transition-state theory on rev-vdW-DF2//r2SCAN+rVV10 gives tetrakis(dimethylamido)hafnium adsorbed on a full inhibitor layer of butanethiol (bound by BuSH → C4H9S* + H*; 4.4 per nm²) on bare NiSi(010), in the setting Pnma, whose b is the shortest axis (1.13 nm² cell, gas at 10 Pa) (remark: not checked against measurements; crowded by its periodic images; the slab has a lower form; with estimated vibrations) a log10 of the fractional coverage of physisorbed or chemisorbed intact molecules in equilibrium with the gas at 250 °C, not counting reactions of -9.5.

transition-state theory on r2SCAN+rVV10 predicts that tricarbonyl(trimethylenemethane)ruthenium adsorbed on a full inhibitor layer of (dimethylamino)trimethylsilane (bound by SiMe3(NMe2) → SiC5H14N* + ½ H2; 1.9 per nm²), less one molecule per cell, on bare Ir(111) (1.59 nm² cell, gas at 10 Pa) (remark: not checked against measurements; with estimated vibrations) has a log10 of the fractional coverage of physisorbed or chemisorbed intact molecules in equilibrium with the gas at 250 °C, not counting reactions of -1.8.

ωB97M-V//r2SCAN+rVV10 gives the reaction O-H* + Ru(EtCp)(dmpd) → O-Ru(dmpd)* + EtCpH (Ru(EtCp)(dmpd) = (2,4-dimethylpentadienyl)(ethylcyclopentadienyl)ruthenium) on hydroxylated ZrO2(-111) in the monoclinic phase, with 4.5 bridging OH/nm² (supercell area of 1.33 nm²) (remark: r2SCAN+rVV10 missed its lab check on barriers; crowded by its periodic images) a reaction barrier from the adsorbed state of 2.29 eV and an apparent barrier (transition state vs. separated reactants) of 1.14 eV.

optB88-vdW//r2SCAN+rVV10 predicts that the reaction O-H* + Hf(NMe2)4 → O-Hf(NMe2)3* + HNMe2 (Hf(NMe2)4 = tetrakis(dimethylamido)hafnium) at a full inhibitor layer of aniline (bound by aniline + OH* → C6H6N* + H2O; 4.6 per nm²), less one molecule per cell, on hydroxylated monoclinic HfO2(-111) surface with 2.3 terminal and 2.3 bridging OH groups per nm² (supercell area of 1.31 nm²) (remark: not checked against measurements; a higher saddle may lie on the way; from a constrained structure, not a true saddle) has an apparent barrier (transition state vs. separated reactants) of 2.63 eV, a reaction barrier from the adsorbed state of 3.58 eV and an ETS(inhibited) − ETS(uninhibited), each at its best site of 5.12 eV.

transition-state theory on r2SCAN+rVV10 gives the reaction MoF6 → MoF4* + F* + F* at a full inhibitor layer of bis(dimethylamino)dimethylsilane (bound by SiMe2(NMe2)2 → SiC6H17N2* + ½ H2; 2.0 per nm²), less one molecule per cell, on bare Mo(110) (1.54 nm² cell, gas at 10 Pa) (remark: not checked against measurements; an upper limit; with estimated vibrations) a log10 of the site-normalized net reaction rate in s⁻¹ at 250 °C, with competing channels neglected of 4.2, a log10 of the site-normalized net reaction rate in s⁻¹ at 400 °C, with competing channels neglected of 4.1 and a log10 of the site-normalized net reaction rate in s⁻¹ at 550 °C, with competing channels neglected of 4.1.

transition-state theory on rev-vdW-DF2//r2SCAN+rVV10 predicts that the reaction [C6H5N]H* + Mn(iPr-amd)2 → [C6H5N]Mn(iPr-amd)* + HiPr-amd (Mn(iPr-amd)2 = bis(N,N'-diisopropylacetamidinato)manganese) at a full inhibitor layer of aniline (bound by aniline → C6H6N* + ½ H2; 4.5 per nm²), less one molecule per cell, on clean (100) surface of TiN (cell footprint 1.78 nm², gas pressure set to 10 Pa) (remark: not checked against measurements; a higher saddle may lie on the way; an unconfirmed saddle; with estimated vibrations) has an activation energy for reaction out of the adsorbed state from the Arrhenius equation at 250 °C of 3.10 eV, a log10 of the first-order rate constant for reaction of the adsorbed species, in s⁻¹, at 250 °C of -17.8, a log10 kr (reverse reaction, kr in s⁻¹) at 250 °C of 11.1 and a log10 of the reaction probability at 250 °C of -32.0.

optB88-vdW//r2SCAN+rVV10 predicts that the reaction Ru(dmpd)* + H2 → RuH* + Hdmpd on AlN(0001), with NH2 on three in four of the top Al atoms and NH3 on the rest, carrying the product of N-H* + Ru(dmpd)2 → N-Ru(dmpd)* + Hdmpd (supercell area of 1.00 nm²) (remark: not checked against measurements; a structure isn't fully relaxed; the polar slab has an unscreened field; the precursor's own reaction is doubtful; the reference surface relaxed to a lower form) has an energy of the separated products relative to the separated reactants of 3.14 eV and an E_des of the gaseous product of 2.65 eV.

transition-state theory on HSE06-D3(BJ)//r2SCAN+rVV10 gives the reaction Ru(dmpd)* + H2 → RuH(dmpd)* + H* (with that H on an atom that held the fragment) on amorphous WO3 with 4.1 OH per nm² (a model of tungsten's native oxide), carrying the product of O-H* + Ru(dmpd)2 → O-Ru(dmpd)* + Hdmpd (cell footprint 1.46 nm², gas pressure set to 10 Pa) (remark: not checked against measurements; an unconfirmed saddle; its electronic state is in doubt; one patch of a glass that a learned potential made; the path was followed in a higher electronic state; the precursor's own reaction is doubtful; with estimated vibrations) a log10 of the first-order rate constant for reaction of the adsorbed species, in s⁻¹, at 250 °C of -3.8.

transition-state theory on optB88-vdW//r2SCAN+rVV10 gives the reaction Mo(cht)(CO)3 → Mo(cht)(CO)2* + CO* (Mo(cht)(CO)3 = tricarbonyl(cycloheptatriene)molybdenum) at a full inhibitor layer of 3-hexyne (bound by hexyne → C6H9* + ½ H2; 3.4 per nm²), less one molecule per cell, on clean (110) facet of W (cell footprint 1.48 nm², gas pressure set to 10 Pa) (remark: not checked against measurements; a spectator ligand has slipped on or left its metal; from a constrained structure, not a true saddle; the rate leaves out the wait in a deeper state, so may be far too fast; the top may be a constrained point on the way into the layer; with estimated vibrations) a log10 of the site-normalized net reaction rate in s⁻¹ at 150 °C, with competing channels neglected of 0.8, a log10 of the site-normalized net reaction rate in s⁻¹ at 250 °C, with competing channels neglected of -0.2 and a log10 of the site-normalized net reaction rate in s⁻¹ at 350 °C, with competing channels neglected of -0.8.

transition-state theory on rev-vdW-DF2//r2SCAN+rVV10 gives the reaction C5H14NSi* → CH3* + C4H11NSi* at a full inhibitor layer of (dimethylamino)trimethylsilane (bound by SiMe3(NMe2) → SiC5H14N* + ½ H2; 2.0 per nm²) on clean (0001) facet of Co (supercell area of 1.47 nm²) (remark: r2SCAN+rVV10 missed its lab check on layers' densities and losses; the products may lie far above their lowest places; with estimated vibrations) a log10 kr (reverse reaction, kr in s⁻¹) at 250 °C of 5.3.

transition-state theory on optB88-vdW//r2SCAN+rVV10 gives the reaction O-H* + Si(NCO)4 → O-Si(NCO)3* + HNCO at a full inhibitor layer of (dimethylamino)trimethylsilane (bound by SiMe3(NMe2) + H* → SiC3H9* + C2H7N; 0.7 per nm²) on methylated amorphous SiO2 (a model of SiOCH), with 2.8 Si-CH3 and 1.4 OH per nm² (1.45 nm² cell, gas at 10 Pa) (remark: not checked against measurements; one patch of a glass that a learned potential made; the slab may have a lower form; with estimated vibrations) a log10 of the site-normalized net reaction rate in s⁻¹ at 150 °C, with competing channels neglected of -12.9, a log10 of the site-normalized net reaction rate in s⁻¹ at 250 °C, with competing channels neglected of -11.0 and a log10 of the site-normalized net reaction rate in s⁻¹ at 350 °C, with competing channels neglected of -9.6.

r2SCAN+rVV10 gives MoO2Cl2 adsorbed on bare β-Mo2N(001) (supercell area of 1.44 nm²) (remark: r2SCAN+rVV10's magnetism here may be an artefact; the slab has a lower form) a μ_cell(after adsorption) − μ_cell(before adsorption), positive for the positive end outward of -0.43 e Å, a ΔWF upon adsorption of 0.52 eV, a zero-point correction to the adsorption energy, ΔE_ZPE of 0.03 eV and a harmonic-limit adsorption entropy at 250 °C, 1 bar of -217 J/(mol K).

rev-vdW-DF2//r2SCAN+rVV10 gives the reaction Si-H* + HfCp(NMe2)3 → Si-Hf(C5H5)(NMe2)2* + HNMe2 (HfCp(NMe2)3 = (cyclopentadienyl)tris(dimethylamido)hafnium) on Si(110) slab with one H adsorbed on each Si atom of the top layer (supercell area of 1.25 nm²) (remark: r2SCAN+rVV10 missed its lab check on barriers; a higher saddle may lie on the way) a reaction barrier from the adsorbed state of 0.65 eV and an apparent barrier (transition state vs. separated reactants) of 0.06 eV.

rev-vdW-DF2//r2SCAN+rVV10 gives the reaction [C4H9S]* + Ru(EtCp)2 → EtCp* + [C4H9S]Ru(EtCp) (Ru(EtCp)2 = bis(ethylcyclopentadienyl)ruthenium) at a full inhibitor layer of butanethiol (bound by BuSH → C4H9S* + ½ H2; 6.5 per nm²) on clean (110) surface of NiAl (supercell area of 0.92 nm²) (remark: not checked against measurements; a surface atom is drawn up, over an unknown barrier; an inhibitor lifts off the surface, over an unknown barrier; crowded by its periodic images; from a constrained structure, not a true saddle) a reaction barrier from the adsorbed state of 4.70 eV.

transition-state theory on HSE06-D3(BJ)//r2SCAN+rVV10 gives the reaction Co(C5H5)* + H2 → CoH(C5H5)* + H* (with that H on an atom that held the fragment) on amorphous Si3N4 with 4.3 NH2 and 4.3 NH per nm², carrying the product of N-H* + CoCp2 → N-Co(C5H5)* + CpH (1.16 nm² cell, gas at 10 Pa) (remark: not checked against measurements; a bond of the adsorbed molecule is much longer than in the gas; includes a rearrangement of the surface; its edge-sharing tetrahedra may be unusually reactive; one patch of a glass that a learned potential made; the precursor's own reaction is doubtful; the reference surface relaxed to a lower form; the slab has a lower form) an activation energy for reaction out of the adsorbed state from the Arrhenius equation at 250 °C of 0.63 eV, a log10 of the first-order rate constant for reaction of the adsorbed species, in s⁻¹, at 250 °C of 7.3 and a log10 of the forward rate per site in s⁻¹ at 250 °C, ignoring the reverse reaction of -1.1.

transition-state theory on optB88-vdW//r2SCAN+rVV10 predicts that the reaction [C6H6N]* + HfCl4 → Cl* + [C6H6N]HfCl3 at a full inhibitor layer of aniline (bound by aniline → C6H6N* + ½ H2; 3.0 per nm²) on clean (111) facet of Rh (cell footprint 0.99 nm², gas pressure set to 10 Pa) (remark: not checked against measurements; its electronic state is in doubt; r2SCAN+rVV10's magnetism here may be an artefact; the separated products may be too high; with estimated vibrations) has an EA (Arrhenius) for volatile product desorption at 250 °C of 1.69 eV and a 250 °C desorption rate constant of the gaseous product, as log10(k/s⁻¹) of 2.6.

transition-state theory on r2SCAN+rVV10 gives the reaction O-H* + MoCl5 → O-MoCl4* + HCl at a full inhibitor layer of aniline (bound by aniline + OH* → C6H6N* + H2O; 3.3 per nm²) on hexagonal-phase La2O3(0001) hydroxylated to 10.0 OH groups/nm² (cell footprint 1.20 nm², gas pressure set to 10 Pa) (remark: not checked against measurements; a surface atom is drawn up, over an unknown barrier; from a constrained structure, not a true saddle; the adsorbed precursor is ionized, so this holds only at about one per cell; the reference layer relaxed to a lower form; the slab has a lower form; the surface has many forms, and lower ones may exist; the true top may be higher; with estimated vibrations) a log10 of the prefactor of the reaction from the adsorbed state in s⁻¹ at 400 °C of 11.2 and a log10 of the first-order rate constant for reaction of the adsorbed species, in s⁻¹, at 400 °C of 2.7.

transition-state theory on r2SCAN+rVV10 gives the reaction [C4H10O3P]* + MoO2Cl2 → Cl* + [C4H10O3P]MoO2Cl* at a full inhibitor layer of butylphosphonic acid (bound by BuPO3H2 → PC4H10O3* + ½ H2; 5.4 per nm²) on clean (111) facet of Cu (cell footprint 1.48 nm², gas pressure set to 10 Pa) (remark: not checked against measurements; a higher saddle may lie on the way; from a constrained structure, not a true saddle; the top is only an upper limit; the top may be a constrained point on the way into the layer; with estimated vibrations) a log10 of the prefactor of the reaction from the adsorbed state in s⁻¹ at 400 °C of 12.2.

rev-vdW-DF2//r2SCAN+rVV10 gives bis(ethylcyclopentadienyl)ruthenium adsorbed on a full inhibitor layer of (diethylamino)trimethylsilane (bound by SiMe3(NEt2) → SiC7H18N* + ½ H2; 1.9 per nm²), less one molecule per cell, on clean (0001) facet of Ru (supercell area of 1.57 nm²) (remark: not checked against measurements; the inhibitors move aside, over an unknown barrier) an E_ads of the molecule (negative = bound) of -2.11 eV.

r2SCAN+rVV10 gives the reaction Si-H* + Hf(NEtMe)4 → Si-Hf(NEtMe)3* + HNEtMe (Hf(NEtMe)4 = tetrakis(ethylmethylamido)hafnium) on Si0.5Ge0.5(100)-(2×1), with one H on each dimer atom (1.22 nm² cell) (remark: this method missed its lab check on barriers; one random arrangement of the alloy) an apparent barrier (transition state vs. separated reactants) of -0.27 eV.

r2SCAN+rVV10 gives bis(ethylcyclopentadienyl)ruthenium adsorbed on hydroxylated rutile SnO2(110), with 4.7 terminal OH and 4.7 bridging OH per nm² (1.29 nm² cell) (remark: an electron probably moves on adsorption; sensitive to the slab's thickness) a shortest H–O distance between the molecule and the surface (H in the molecule, O in the surface) of 2.50 Å and a sum of the Bader net atomic charges over the adsorbed molecule of 0.15 e.

optB88-vdW//r2SCAN+rVV10 predicts that the reaction Ru(C6H6)(chd) → Ru(C6H6)* + chd* (Ru(C6H6)(chd) = (benzene)(1,3-cyclohexadiene)ruthenium) on bare C54-TiSi2(001) (1.57 nm² cell) (remark: not checked against measurements; the slab has a lower form) has a reaction energy before product desorption, relative to the separated reactants of -4.18 eV.

transition-state theory on optB88-vdW//r2SCAN+rVV10 gives the reaction MoO2Cl* + H2 → MoHO2* + HCl on wurtzite CoO(0001) with 5.7 bridging OH per nm² (a model of cobalt's native oxide), carrying the product of MoO2Cl2 → MoO2Cl* + Cl* (1.40 nm² cell, gas at 10 Pa) (remark: not checked against measurements; this method nearly closes the oxide's gap) a log10 of the site-normalized net reaction rate in s⁻¹ at 150 °C, with competing channels neglected of -12.7, a log10 of the site-normalized net reaction rate in s⁻¹ at 250 °C, with competing channels neglected of -9.8, a log10 of the site-normalized net reaction rate in s⁻¹ at 350 °C, with competing channels neglected of -7.8 and a log10 of the site-normalized net reaction rate in s⁻¹ at 450 °C, with competing channels neglected of -6.4.

transition-state theory on r2SCAN+rVV10 gives the reaction N-H* + MoO2Cl2 → N-MoO2Cl* + HCl on θ-TaN(0001) (full NH layer at the lattice positions of the next N) (cell footprint 0.89 nm², gas pressure set to 10 Pa) (remark: this method missed its lab check on sticking probabilities; its electronic state is in doubt; with estimated vibrations) a log10 of the reaction probability at 250 °C of -6.0.